triclinic SrNi2(PO4)2 (P-1, #2), (010) slab, outermost layer NiO, subsurface O, O, P and O, from the bulk band edges by r2SCAN+U -> valence band maximum below the vacuum level 6.9 eV
Al2S3 (I41/amd), (110) surface, ending in half a plane of Al over Al3S6, from the bulk band edges by HSE06 hybrid DFT -> valence band maximum below the vacuum level 6.6 eV
β-iron tetraphosphide (C2/c, #15), (001) slab, outermost layer P, subsurface P and Fe, from the bulk band edges by HSE06 hybrid DFT -> valence band maximum below the vacuum level 6.2 eV
cubic ordered AlSb0.125As0.875 (F-43m, #216), (100) slab, outermost layer half a plane of Al, subsurface SbAs3, from the bulk band edges by r2SCAN meta-GGA -> valence band maximum below the vacuum level 5.3 eV
triclinic strontium diselenite (P-1, #2), (100) slab, outermost layer O, subsurface O and 2 Se, from the bulk band edges by r2SCAN meta-GGA -> valence band maximum below the vacuum level 6.8 eV
monoclinic Ba2CaIn2P4 (C2/m, #12), (010) slab, outermost layer Ba2CaIn2P4, subsurface Ba2CaIn2P4, from the bulk band edges by HSE06 hybrid DFT -> valence band maximum below the vacuum level 3.8 eV
RhAsO4 (I41md), (101) surface, ending in O over RhO2, from the bulk band edges by HSE06 hybrid DFT -> valence band maximum below the vacuum level 7.5 eV
trigonal MnPtTeO6 (P-31c, #163), (0001) slab, outermost layer half a plane of Mn, subsurface 3 O, from the bulk band edges by HSE06 hybrid DFT -> valence band maximum below the vacuum level 7.2 eV
NaMoSbO5 (P21/c), (120) surface, ending in O over O, Mo, Na, O, O and SbO, from the bulk band edges by r2SCAN meta-GGA -> valence band maximum below the vacuum level 7.3 eV
monoclinic ZnInVF6 (C2, #5), (001) slab, outermost layer half a plane of In, subsurface 3 F, from the bulk band edges by r2SCAN+U -> valence band maximum below the vacuum level 5.8 eV
monoclinic AuGeP (C2, #5), (001) slab, outermost layer Ge, subsurface Au, from the bulk band edges by r2SCAN meta-GGA -> valence band maximum below the vacuum level 4.7 eV
AgZn2InTe4 (I-42m), (110) surface, ending in Zn2Te2 over AgInTe2, from the bulk band edges by HSE06 hybrid DFT -> valence band maximum below the vacuum level 5.6 eV
TlSn2Br5 (I4/mcm), (001) surface, ending in half a plane of Sn2Br over 2 Br, from the bulk band edges by HSE06 hybrid DFT -> valence band maximum below the vacuum level 6.1 eV
tapiolite iron(II) tantalate, (100) slab, outermost layer 2 O, subsurface O, from the bulk band edges by r2SCAN+U -> valence band maximum below the vacuum level 6.7 eV
monoclinic Ag2CdSnSe3S (Cm, #8), (11-2) slab, outermost layer Ag, subsurface S, from the bulk band edges by HSE06 hybrid DFT -> valence band maximum below the vacuum level 6.0 eV
orthorhombic Ca3GeO (Pnma, #62), (001) slab, outermost layer 2 Ca, subsurface Ca, from the bulk band edges by HSE06 hybrid DFT (remark: The ionisation energy lies outside the usual range, so it may be wrong) -> valence band maximum below the vacuum level 1.8 eV
trigonal SrCoRuO6 (P312, #149), (10-11) slab, outermost layer half a plane of O, subsurface Co, from the bulk band edges by r2SCAN+U -> valence band maximum below the vacuum level 5.6 eV
monoclinic CoGa2F9 (C2/m, #12), (001) slab, outermost layer half a plane of F, subsurface Ga, from the bulk band edges by r2SCAN+U -> valence band maximum below the vacuum level 10.9 eV
B1 cesium hydride, (111) slab, outermost layer half a plane of H, subsurface Cs, from the bulk band edges by HSE06 hybrid DFT -> valence band maximum below the vacuum level 4.7 eV
monoclinic Sr2PtIrO6 (C2/m, #12), (100) slab, outermost layer Sr, subsurface O, from the bulk band edges by HSE06 hybrid DFT (remark: The ionisation energy lies outside the usual range, so it may be wrong) -> valence band maximum below the vacuum level 1.6 eV
monoclinic ScV3O9 (C2/c, #15), (100) slab, outermost layer half a plane of Sc, subsurface O, from the bulk band edges by r2SCAN meta-GGA -> valence band maximum below the vacuum level 8.3 eV
monoclinic Ca3IrO6 (P21/c, #14), (10-1) slab, outermost layer O, subsurface O, from the bulk band edges by HSE06 hybrid DFT -> valence band maximum below the vacuum level 6.8 eV
Mg3CdTe4 (P-43m), (100) surface, ending in Cd (out of MgCd) over 2 Te, from the bulk band edges by r2SCAN+rVV10 -> valence band maximum below the vacuum level 5.8 eV
perovskite calcium hafnate, (010) slab, outermost layer O, subsurface Hf, from the bulk band edges by HSE06 hybrid DFT -> valence band maximum below the vacuum level 7.0 eV